First-principles data

r²SCAN predicts that a neutral Mg vacancy in MgAuCd2 (I4/mmm) has a change of the net moment by a vacancy of 0.00 μB.

r²SCAN predicts that a neutral Ga vacancy (VGa) in trigonal Ti3TaGa2N2 (P3m1) has a change of the net moment by a vacancy of 0.00 μB.

r2SCAN+rVV10 predicts that a neutral Te vacancy (VTe) in tetragonal Cu2BeGeTe4 (I-4) has a change of the net moment by a vacancy of 0.00 μB.

r²SCAN predicts that a neutral O vacancy (VO) in rhombohedral CdSnO3 has a change of the net moment by a vacancy of 0.00 μB.

r2SCAN+rVV10 gives a neutral Ga vacancy (VGa) in rhombohedral Co3Ga2Ge2 (R-3m) a change of the net moment by a vacancy of 0.00 μB.

r²SCAN gives a neutral N vacancy (VN) in monoclinic Mg2NbN3 (C2/c) a change of the net moment by a vacancy of 0.00 μB.

r²SCAN predicts that a neutral Zn vacancy (VZn) in tetragonal CsZn4P3 (P4/mmm) has a change of the net moment by a vacancy of 0.00 μB.

r²SCAN gives a neutral Bi vacancy in Bi2MgTiO6 (R3) a change of the net moment by a vacancy of 0.99 μB.

r²SCAN predicts that a neutral O vacancy (VO) in orthorhombic Pb2Pa2O7 (Cmmm) has a change of the net moment by a vacancy of 0.00 μB.

r²SCAN predicts that a neutral Al vacancy (VAl) in tetragonal Al2SiTe (I-42d) has a change of the net moment by a vacancy of 1 μB.

r2SCAN+rVV10 predicts that a neutral Cd vacancy (VCd) in orthorhombic Ba2CdTe3 (Pnma) has a change of the net moment by a vacancy of 0.00 μB.

r²SCAN predicts that a neutral N vacancy in Sr2W2N5 (C2/m) has a change of the net moment by a vacancy of 0.63 μB.

r²SCAN predicts that a neutral Ca vacancy (VCa) in orthorhombic Ca2Pd4Ge3 (Cmcm) has a change of the net moment by a vacancy of 0.00 μB.

r²SCAN predicts that a neutral O vacancy (VO) in tetragonal LiCu5B12O24 (I-4) has a change of the net moment by a vacancy of 2 μB.

r2SCAN+rVV10 gives a neutral Ga vacancy (VGa) in tetragonal Ga4SnSb2Te (I-42m) a change of the net moment by a vacancy of 0.00 μB.

r²SCAN predicts that a neutral O vacancy (VO) in hexagonal RbScO2 (P63/mmc) has a change of the net moment by a vacancy of 0.00 μB.

r²SCAN gives a neutral Mg vacancy (VMg) in tetragonal Mg2Ir5GeB2 (P4/mbm) a change of the net moment by a vacancy of 0.00 μB.

r²SCAN gives a neutral O vacancy (VO) in 6H-BaRuO3 a change of the net moment by a vacancy of 0.00 μB.

r²SCAN predicts that a neutral N vacancy (VN) in hexagonal PtTi3N2 (P63/mmc) has a change of the net moment by a vacancy of 0.00 μB.

r²SCAN predicts that a neutral Sc vacancy (VSc) in orthorhombic Sc2SiSe (Cmcm) has a change of the net moment by a vacancy of 0.00 μB.

r²SCAN predicts that a neutral O vacancy (VO) in tetragonal Zn2HfO4 (P4122) has a change of the net moment by a vacancy of 0.00 μB.

r2SCAN+rVV10 gives a neutral Sb vacancy (VSb) in monoclinic ScSb3Te6 (P21/m) a change of the net moment by a vacancy of 0.00 μB.

r²SCAN predicts that a neutral Ga vacancy (Vac_Ga) in V2GaN MAX phase has a change of the net moment by a vacancy of 0.03 μB.

r2SCAN+rVV10 predicts that a neutral Cu vacancy (VCu) in tetragonal Cu3PTe4 (I-42m) has a change of the net moment by a vacancy of 0.00 μB.

r2SCAN+U gives a neutral O vacancy (Vac_O) in rhombohedral VMo3O6 (R3) a change of the net moment by a vacancy of 0.00 μB.

r²SCAN gives a neutral Se vacancy (VSe) in tetragonal AgAlSiSe4 (I-4) a change of the net moment by a vacancy of 0.00 μB.

r²SCAN predicts that a neutral Pd vacancy (VPd) in tetragonal Zr2Pd (I4/mcm) has a change of the net moment by a vacancy of 0.00 μB.

r2SCAN+rVV10 gives a neutral Br vacancy (VBr) in cubic Ca3SbBr3 (Pm-3m) a change of the net moment by a vacancy of 1 μB.

r²SCAN gives a neutral Zn vacancy (VZn) in cubic CdZn7S8 (F-43m) a change of the net moment by a vacancy of 1.5 μB.

r²SCAN gives a neutral N vacancy (VN) in monoclinic LuZr2N3 (C2/m) a change of the net moment by a vacancy of 0.00 μB.

r²SCAN gives a neutral Al vacancy (VAl) in rhombohedral AlCrO3 (R-3) a change of the net moment by a vacancy of 1 μB.

r²SCAN gives a neutral N vacancy (VN) in monoclinic ScHf3N4 (C2/m) a change of the net moment by a vacancy of 0.00 μB.